DFT results

1. transformation of NH3 plus Si(OH)4 into Si(OH)3(NH2) plus H2O under aqueous conditions, undissociated molecules at 1 mol/L in pure water, no explicit solvent: ωB97M-V/C-PCM//B3LYP-D4 (remark: checked against only a few measurements) Gibbs energy of reaction at 25 °C 50.0 kJ/mol
2. aqueous reaction H13FSi9 (SMILES F[Si]12[SiH2][SiH]3[SiH2][SiH]([SiH2][SiH]1[SiH2]3)[SiH2]2) + H2O → H15FOSi9 (SMILES O[Si]1(F)[SiH2][SiH]2[SiH2][SiH2][SiH2][SiH]([SiH2]2)[SiH2]1), undissociated molecules at 1 mol/L in pure water, no explicit solvent: ωB97M-V/SMD//B3LYP-D4 (remark: checked against only a few measurements) Gibbs energy of reaction at 25 °C -76.3 kJ/mol, electronic energy of reaction -99.4 kJ/mol
3. forward reaction of the aqueous equilibrium HF + [Si(OH)3(SiH2BH3)]⁻ ⇌ SiF(OH)3 + [SiH3(BH3)]⁻, undissociated molecules at 1 mol/L in pure water, no explicit solvent: r2SCAN-D4/SMD//B3LYP-D4 (remark: ωB97M-V favors borates' fluorination far too much, to judge by measurements; the continuum hydrates HF too weakly; continuum solvation is poor at so high a charge) Gibbs energy of reaction at 25 °C -157.5 kJ/mol
4. the aqueous reaction HCl + Zr(OH)3(OZrF3) → ZrF3Cl + Zr(OH)4, undissociated molecules at 1 mol/L in pure water, no explicit solvent: ωB97M-V/C-PCM//B3LYP-D4 (remark: checked against only a few measurements) Gibbs energy of reaction at 25 °C 0.4 kJ/mol
5. aqueous reaction H4O6Si4 (SMILES O1[SiH]2O[SiH]3O[SiH]1O[SiH](O2)O3) + H3PO4 → H7O10PSi4 (SMILES O=P(O)(O)O[SiH]1O[SiH]2O[SiH](O)O[SiH](O2)O1), undissociated molecules at 1 mol/L in pure water, no explicit solvent: ωB97M-V/C-PCM//B3LYP-D4 (remark: checked against only a few measurements) Gibbs energy of reaction at 25 °C -53.1 kJ/mol
6. solution-phase reaction HBr + Al(OH)2(NHAl(OH)2(H2O))(H2O) → Al(OH)2(NH2)(H2O) + AlBr(OH)2(H2O) (H2O solvent), undissociated molecules at 1 mol/L in pure water, no explicit solvent: ωB97M-V/C-PCM//B3LYP-D4 (remark: checked against only a few measurements) Gibbs energy of reaction at 25 °C -63.2 kJ/mol
7. transformation of H2O2 plus SiH(OH)(SiH3)(OSiH3) into H2O plus Si(OH)2(SiH3)(OSiH3) under aqueous conditions, undissociated molecules at 1 mol/L in pure water, no explicit solvent: DLPNO-CCSD(T)/CBS//B3LYP-D4 plus ωB97M-V/SMD solvation (remark: checked against only a few measurements) Gibbs energy of reaction at 25 °C -461.2 kJ/mol
8. the aqueous reaction H2O2 + GaCl2(SbH2)(H2O) → H2O + GaCl2(OSbH2)(H2O), undissociated molecules at 1 mol/L in pure water, no explicit solvent: ωB97M-V/SMD//B3LYP-D4 (remark: checked against only a few measurements) Gibbs energy of reaction at 25 °C -343.7 kJ/mol, electronic energy of reaction -354.0 kJ/mol
9. reaction in water from reactants H3PO4 and SiF3(OH) to products H2O and SiF3(OP(O)(OH)2), undissociated molecules at 1 mol/L in pure water, no explicit solvent: ωB97M-V/SMD//B3LYP-D4 (remark: checked against only a few measurements) Gibbs energy of reaction at 25 °C 24.4 kJ/mol, electronic energy of reaction 8.3 kJ/mol
10. transformation of H2O plus GeH2(GeH3)2 into GeH4 plus GeH2(OH)(GeH3) under aqueous conditions, undissociated molecules at 1 mol/L in pure water, no explicit solvent: LC-ωPBE-D3(BJ)/SMD//B3LYP-D4 (remark: checked against only a few measurements) Gibbs energy of reaction at 25 °C 12.8 kJ/mol
11. transformation of H2O plus Si(OH)(GeH3)(SiH3)2 into Si(OH)2(SiH3)2 plus GeH4 under aqueous conditions, undissociated molecules at 1 mol/L in pure water, no explicit solvent: r2SCAN-D4/SMD//B3LYP-D4 (remark: checked against only a few measurements) Gibbs energy of reaction at 25 °C -77.9 kJ/mol
12. the aqueous reaction H2O2 + GaCl2(AsH2)(H2O) → H2O + GaCl2(OAsH2)(H2O), undissociated molecules at 1 mol/L in pure water, no explicit solvent: DLPNO-CCSD(T)/CBS//B3LYP-D4 plus ωB97M-V/SMD solvation (remark: checked against only a few measurements) Gibbs energy of reaction at 25 °C -319.6 kJ/mol
13. the aqueous reaction HCl + [Si(OH)3(OAl(OH)3)]⁻ → Si(OH)4 + [AlCl(OH)3]⁻, undissociated molecules at 1 mol/L in pure water, no explicit solvent: PBE0-D3(BJ)/SMD//B3LYP-D4 (remark: checked against only a few measurements) Gibbs energy of reaction at 25 °C -30.4 kJ/mol
14. aqueous reaction HF + H8O13Si8 (SMILES O[Si]12O[SiH]3O[SiH]4O[SiH]5O[SiH](O3)O[SiH](O[SiH](O5)O[SiH](O4)O1)O2) → H9FO13Si8 (SMILES O[SiH]1O[SiH]2O[SiH]3O[SiH](O1)O[SiH]1O[SiH](O3)O[SiH](O2)O[Si](O)(F)O1), undissociated molecules at 1 mol/L in pure water, no explicit solvent: LC-ωPBE-D3(BJ)/SMD//B3LYP-D4 (remark: checked against only a few measurements; the continuum hydrates HF too weakly) Gibbs energy of reaction at 25 °C -4.6 kJ/mol
15. aqueous reaction HF + H3FO6Si4 (SMILES F[Si]12O[SiH]3O[SiH](O[SiH](O3)O1)O2) → H4F2O6Si4 (SMILES O[SiH]1O[SiH]2O[SiH](O1)O[Si](F)(F)O2), undissociated molecules at 1 mol/L in pure water, no explicit solvent: ωB97M-V/SMD//B3LYP-D4 (remark: checked against only a few measurements; the continuum hydrates HF too weakly) Gibbs energy of reaction at 25 °C -80.3 kJ/mol, electronic energy of reaction -112.2 kJ/mol
16. transformation of HF plus Si(OH)3(NHSiF3) into SiF3(NH2) plus SiF(OH)3 under aqueous conditions, undissociated molecules at 1 mol/L in pure water, no explicit solvent: ωB97M-V/C-PCM//B3LYP-D4 (remark: checked against only a few measurements) Gibbs energy of reaction at 25 °C -79.3 kJ/mol
17. aqueous reaction H2O + [Si(OH)3(OIn(OH)3)]⁻ → Si(OH)4 + [In(OH)4]⁻, undissociated molecules at 1 mol/L in pure water, no explicit solvent: r2SCAN-D4/SMD//B3LYP-D4 (remark: checked against only a few measurements) Gibbs energy of reaction at 25 °C 22.9 kJ/mol
18. the aqueous reaction SiF3(CH(SiH3)2) + H2O → SiF3(OH) + SiH3(CH2SiH3), undissociated molecules at 1 mol/L in pure water, no explicit solvent: DLPNO-CCSD(T)/CBS//B3LYP-D4 plus ωB97M-V/SMD solvation (remark: checked against only a few measurements) Gibbs energy of reaction at 25 °C -85.4 kJ/mol
19. the aqueous reaction HF + GeCl3(OGeH3) → GeFCl3 + GeH3(OH), undissociated molecules at 1 mol/L in pure water, no explicit solvent: LC-ωPBE-D3(BJ)/SMD//B3LYP-D4 (remark: checked against only a few measurements; the continuum hydrates HF too weakly) Gibbs energy of reaction at 25 °C 1.0 kJ/mol
20. reaction of Sb(OH)2(OSb(OH)2) with HF in water to yield SbF(OH)2 and Sb(OH)3, undissociated molecules at 1 mol/L in pure water, no explicit solvent: ωB97M-V/SMD//B3LYP-D4 (remark: checked against only a few measurements; the continuum hydrates HF too weakly) Gibbs energy of reaction at 25 °C -41.8 kJ/mol, electronic energy of reaction -21.4 kJ/mol
21. the aqueous reaction HCl + Ga(OH)2(SbH2)(H2O) → GaCl(OH)2(H2O) + SbH3, undissociated molecules at 1 mol/L in pure water, no explicit solvent: ωB97M-V/SMD//B3LYP-D4 (remark: checked against only a few measurements) Gibbs energy of reaction at 25 °C -64.1 kJ/mol, electronic energy of reaction -60.1 kJ/mol
22. transformation of H3PO4 plus SiH2(OH)(SiH3) into H2O plus P(O)(OH)2(OSiH2SiH3) under aqueous conditions, undissociated molecules at 1 mol/L in pure water, no explicit solvent: r2SCAN-D4/SMD//B3LYP-D4 (remark: checked against only a few measurements) Gibbs energy of reaction at 25 °C 4.5 kJ/mol
23. transformation of HF plus Ti(OH)3(OTiF3) into TiF4 plus Ti(OH)4 under aqueous conditions, undissociated molecules at 1 mol/L in pure water, no explicit solvent: ωB97M-V/SMD//B3LYP-D4 (remark: checked against only a few measurements; the continuum hydrates HF too weakly) Gibbs energy of reaction at 25 °C -12.5 kJ/mol, electronic energy of reaction 3.1 kJ/mol
24. aqueous reaction CH3C(O)OOH + H13FSi9 (SMILES F[Si]12[SiH2][SiH]3[SiH2][SiH]([SiH2][SiH]1[SiH2]3)[SiH2]2) → CH3COOH + H13FOSi9 (SMILES F[Si]12O[SiH]3[SiH2][SiH]([SiH2][SiH]([SiH2]3)[SiH2]1)[SiH2]2), undissociated molecules at 1 mol/L in pure water, no explicit solvent: DLPNO-CCSD(T)/CBS//B3LYP-D4 plus ωB97M-V/SMD solvation (remark: checked against only a few measurements) Gibbs energy of reaction at 25 °C -513.3 kJ/mol
25. aqueous reaction Si(OCH3)3(CH2OC(O)(C(CH3)(=CH2))) + H2O → Si(OH)(OCH3)2(CH2OC(O)(C(CH3)(=CH2))) + CH3OH, undissociated molecules at 1 mol/L in pure water, no explicit solvent: ωB97M-V/SMD//B3LYP-D4 (remark: checked against only a few measurements) Gibbs energy of reaction at 25 °C -13.8 kJ/mol, electronic energy of reaction -2.2 kJ/mol
26. transformation of Si(OH)2(OSiH3)(CH2CH3) plus HF into SiF(OH)2(CH2CH3) plus SiH3(OH) under aqueous conditions, undissociated molecules at 1 mol/L in pure water, no explicit solvent: ωB97M-V/SMD//B3LYP-D4 (remark: checked against only a few measurements; the continuum hydrates HF too weakly) Gibbs energy of reaction at 25 °C -31.9 kJ/mol, electronic energy of reaction -26.8 kJ/mol
27. aqueous reaction SiF3(N(SiH3)2) + H2SO4 → SiF3(OS(O)2(OH)) + SiH3(NHSiH3), undissociated molecules at 1 mol/L in pure water, no explicit solvent: DLPNO-CCSD(T)/CBS//B3LYP-D4 plus ωB97M-V/SMD solvation (remark: checked against only a few measurements) Gibbs energy of reaction at 25 °C 9.1 kJ/mol
28. aqueous reaction H3PO4 + Hf(OH)3(NHHf(OH)3) → P(O)(OH)2(OHf(OH)3) + Hf(OH)3(NH2), undissociated molecules at 1 mol/L in pure water, no explicit solvent: ωB97M-V/C-PCM//B3LYP-D4 (remark: checked against only a few measurements) Gibbs energy of reaction at 25 °C -51.2 kJ/mol
29. transformation of CH3C(O)OOH plus Si(OH)(SiH3)3 into CH3COOH plus Si(OH)(SiH3)2(OSiH3) under aqueous conditions, undissociated molecules at 1 mol/L in pure water, no explicit solvent: r2SCAN-D4/SMD//B3LYP-D4 (remark: checked against only a few measurements) Gibbs energy of reaction at 25 °C -497.4 kJ/mol
30. reaction H3PO4 + Ge(OH)2(GeH3)2 → P(O)(OH)2(OGe(OH)2(GeH3)) + GeH4 in aqueous solution, undissociated molecules at 1 mol/L in pure water, no explicit solvent: ωB97M-V/SMD//B3LYP-D4 (remark: checked against only a few measurements) Gibbs energy of reaction at 25 °C -34.8 kJ/mol, electronic energy of reaction -38.6 kJ/mol
31. aqueous reaction H3PO4 + H10O7Si5 (SMILES O[Si]1(O)O[SiH2]O[SiH2]O[SiH2]O[SiH2]O1) → Si(OH)2(OP(O)(OH)2)(OSiH2OSiH2OSiH2OSiH2OH), undissociated molecules at 1 mol/L in pure water, no explicit solvent: ωB97M-V/C-PCM//B3LYP-D4 (remark: checked against only a few measurements) Gibbs energy of reaction at 25 °C 19.3 kJ/mol
32. the aqueous reaction H2O + In(OH)2(OInF(OH)(H2O))(H2O) → InF(OH)2(H2O) + In(OH)3(H2O), undissociated molecules at 1 mol/L in pure water, no explicit solvent: PBE0-D3(BJ)/SMD//B3LYP-D4 (remark: checked against only a few measurements) Gibbs energy of reaction at 25 °C 38.3 kJ/mol